crystal	space group	case	functional	remark	result
Br-for-Te substitution in a freestanding 2H-phase MoTe₂ monolayer	-	-	HSE06	such sites, shapes and spins missed their lab check	Bader charge of the Br atom (charge -1) -0.52 e
alpha-Si3N4	P31c	Br on N's site, on the 6c site with 3 Si neighbours at a mean 1.73 Å	r²SCAN	-	Bader charge of the Br atom (defect charge +2) -0.80 e; Bader charge of the Br atom (defect charge 0) -0.72 e; Bader charge of the Br atom (defect charge -1) -0.69 e; Bader charge of the Br atom (defect charge -2) -0.72 e; Bader charge of the Br atom (defect charge -3) -0.70 e
HfO2	Pca21	Br on O's site, on the 4a site with 3 Hf + 1 O neighbours at a mean 2.21 Å	r²SCAN	this charge state isn't settled	Bader charge of the Br atom (defect charge -1) -0.61 e; Bader charge of the Br atom (defect charge -2) -0.63 e; Bader charge of the Br atom (defect charge -3) -0.62 e; Bader charge of the Br atom (defect charge -4) -0.65 e; Bader charge of the Br atom (defect charge -5) -0.68 e
rutile titania	P4₂/mnm	bromine at the oxygen position	r²SCAN	-	Bader charge of the Br atom (defect charge +1) -0.45 e
alpha-Ga2O3	R-3c	Br on O's site	r²SCAN	-	Bader charge of the Br atom (defect charge +1) -0.49 e